bilayer of ZrSSe (Se-Zr-S from the bottom) on GaSe in AbbA AbC stacking, atomic planes listed from the bottom, A/B/C for anions, layers strained to share one in-plane unit cell / r2SCAN+rVV10 (remark: not checked against measurements) / ΔE relative to the AbbA BcA configuration: 73.81 meV per unit cell / interlayer distance between facing atomic planes: 3.810 Å / change in electrostatic potential from the bottom vacuum to the top vacuum: -63.8 mV
bilayer of PtSSe (Se-Pt-S from the bottom) on GaS midway between AbbA BcA and AbbA CaB stacking, atomic planes listed from the bottom, A/B/C for anions, layers strained to share one in-plane unit cell / DFT-LDA (remark: not checked against measurements) / ΔE relative to the AbbA BcA configuration: 11.83 meV per unit cell / interlayer distance between facing atomic planes: 3.128 Å / change in electrostatic potential from the bottom vacuum to the top vacuum: -792.2 mV
parallel bilayer of MgCl2 on GaS in AbbA AbC stacking, atomic planes listed from the bottom, A/B/C for anions, layers strained to share one in-plane unit cell / rev-vdW-DF2 (remark: not checked against measurements) / ΔE relative to the AbbA BcA configuration: 49.73 meV per unit cell / interlayer distance between facing atomic planes: 3.683 Å / change in electrostatic potential from the bottom vacuum to the top vacuum: 46.8 mV